Crystal, System, Functional, Remark, Result
gaseous TiF4(OH2), name: aquatetrafluorotitanium, PBE0-D3(BJ)//ωB97X-D3(BJ), not checked against measurements; DFT may falsely share the charge between the ion's pieces, adiabatic ionization energy (the cation is in loosely held pieces) 11.62 eV
gaseous MnCl(CO)3, name: tricarbonylchloromanganese, r2SCAN-D4//ωB97X-D3(BJ), not checked against measurements, adiabatic ionization energy 8.36 eV; vertical electron affinity 1.89 eV; adiabatic electron affinity 2.29 eV